Simulation summary

r2SCAN meta-GGA run on CuThPO (P4/nmm, tetragonal) finished: modulus of rigidity (G) = 80.6 GPa, Young's modulus E = 204 GPa